Simulation summary

SevenNet-0 (machine-learned potential) predicts that LaYPd$_{2}$O$_{5}$ (space group Pm) has a bulk modulus K of 121 GPa.
PET-MAD-S 1.6 (machine-learned potential) gives Ta5Mo (space group Cmmm) a bulk modulus K of 153 GPa.
MACE-MPA-0 (machine-learned potential) gives Cd2HgZnS4 (space group P3m1) a bulk modulus K of 52 GPa.
rVV10 gives Ge2BiSbTe5 (space group R3m) a bulk modulus K of 31 GPa.
PET-OMat-S (machine-learned potential) gives Sn$_{4}$Ge$_{2}$Si$_{3}$C$_{3}$ (space group Cm) a bulk modulus K of 76 GPa.
DFT-PBEsol predicts that MgYAu2Zn2 (space group P-3m1) has a bulk modulus K of 94 GPa.
optPBE-vdW gives Mg2YAg (space group F-43m) a bulk modulus K of 51 GPa.
SG4 gives ordered Ba$_{0.25}$Ca$_{0.75}$Se (space group P4/mmm) a bulk modulus K of 47 GPa.
PET-OMat-S (machine-learned potential) gives Y$_{4}$TiAl$_{5}$ (space group P4/mmm) a bulk modulus K of 69 GPa.
DFT-PBEsol gives MgSc$_{3}$O (space group Pm$\bar{3}$m) a bulk modulus K of 91 GPa.
PET-OMat-S (machine-learned potential) gives HgZn$_{2}$Se$_{3}$ (space group Cc) a bulk modulus K of 50 GPa.
PET-OMAD-S+D3(BJ) (machine-learned potential) predicts that Sn2HfS2Se4 (space group P3m1) has a bulk modulus K of 43 GPa.
DFT-PBEsol predicts that LiZrIrPb (space group F$\bar{4}$3m) has a bulk modulus K of 141 GPa.
BEEF-vdW gives MoIr$_{7}$ (space group Fm$\bar{3}$m) a bulk modulus K of 323 GPa.
HISS predicts that ScPd$_{2}$Ag (space group P4/mmm) has a bulk modulus K of 135 GPa.
SevenNet-0 (machine-learned potential) predicts that K$_{2}$NaAgF$_{6}$ (space group Fm$\bar{3}$m) (remark: doubtful: the cell is unstable against strain in DFT) has a bulk modulus K of 35 GPa.
PET-OMat-S (machine-learned potential) gives ordered Sn$_{0.25}$Ge$_{0.25}$Si$_{0.5}$O$_{2}$ (space group Immm) a bulk modulus K of 223 GPa.
PET-MAD-S 1.6 (machine-learned potential) gives ordered Ga$_{0.2}$In$_{0.8}$As$_{0.6}$P$_{0.4}$ (space group R3m) a bulk modulus K of 60 GPa.
SevenNet-l3i5 (machine-learned potential) gives MgRh$_{2}$PdB (space group P4/mmm) a bulk modulus K of 168 GPa.
PET-MAD-S 1.6 (machine-learned potential) predicts that ordered Ba$_{0.5}$Sr$_{0.5}$Mg$_{2}$InGa (space group Amm2) has a bulk modulus K of 36 GPa.
DFT-r2SCAN predicts that Co$_{2}$Al$_{3}$Si (space group Pn$\bar{3}$m) has a bulk modulus K of 142 GPa.
DFT-PBEsol gives Mo$_{2}$PtCu (space group Pmm2) a bulk modulus K of 266 GPa.
MACE-MPA-0 (machine-learned potential) gives ZrCuAl (space group P63/mmc) a bulk modulus K of 105 GPa.
HSE12s predicts that ScCuIn (space group F$\bar{4}$3m) has a bulk modulus K of 76 GPa.
HISS predicts that Ba$_{2}$Ag (space group I4/mmm) has a bulk modulus K of 15 GPa.
DFT-PBEsol gives SrMgCuGa (space group R3m) a bulk modulus K of 39 GPa.
SevenNet-l3i5 (machine-learned potential) predicts that In$_{2}$Si (space group I4/mcm) (remark: doubtful: it relaxed to a cell whose proportions differ from the given one's by over 8%) has a bulk modulus K of 54 GPa.
PET-OMat-S (machine-learned potential) predicts that ordered K$_{0.5}$Li$_{0.5}$InSe$_{2}$ (space group I$\bar{4}$) (remark: doubtful: it relaxed to a cell whose proportions differ from the given one's by over 8%) has a bulk modulus K of 23 GPa.
DFT-PBEsol gives Mn$_{2}$FeIn (space group F$\bar{4}$3m) (remark: not the ground state) a bulk modulus K of 159 GPa.
PET-OMat-S (machine-learned potential) predicts that CaCo$_{3}$SnGe (space group P$\bar{6}$m2) has a bulk modulus K of 108 GPa.
rVV10 predicts that WPtS$_{3}$Se (space group P3m1) has a bulk modulus K of 50 GPa.
MACE-MPA-0+D3(BJ) (machine-learned potential) predicts that YHBrI (space group P6$_{3}$mc) has a bulk modulus K of 21 GPa.